Computed values

## perovskite-structured NaTaO₃, (001) epilayer, 0% equibiaxial strain, Pnma
PBEsol results
remark: not checked against measurements
elastic strain energy relative to the stress-free state: -0.2 meV per formula unit
½(σ11 + σ22) in the film plane (positive when tensile): -0.1 GPa

## a single Ir adatom on Si(111), with one H on each top Si atom
PBEsol results
remark: the same calculation in r2SCAN+rVV10 missed its lab check on barriers; the search for paths was incomplete; a saddle lies slightly off the traced path; it lies within the top layers, so is no ordinary adatom
Ed (hopping, easiest direction): 0.834 eV

## a-In–Ga–Zn–O with cation ratio In:Ga:Zn = 2:1:2, O atom (neighbours Ga at 1.81 Å (which has 4 O), Ga at 1.85 Å (4 O), Zn at 1.95 Å (4 O)), undefected host, quenched structure no. 1, broadening width 1 eV, energies corrected to reproduce the experimental peak in ZnO
r²SCAN with a full core hole results
remark: not checked against measurements; a learned potential made the glass
O K-edge absorption cross section at the 1st of 3 peaks: 1.04 Mb
σ_peak (O K-edge, 2nd of 3 peaks): 1.00 Mb
O K-edge XAS peak height (absolute cross section, 3rd of 3 peaks): 0.48 Mb

## OH-terminated amorphous SiO₂ (4.1 OH nm⁻²), Hf(NO3)4 adsorbed on a full inhibitor layer of bis(dimethylamino)dimethylsilane (bound by SiMe2(NMe2)2 + H* → SiC4H12N* + C2H7N; 2.1 per nm²), less one molecule per cell,, surface cell area 1.45 nm²
HSE06-D3(BJ)//r²SCAN+rVV10 results
remark: not checked against measurements; one patch of a glass that a learned potential made; the reference layer relaxed to a lower form; the slab has a lower form
adsorption energy of the intact molecule, negative when bound: -0.81 eV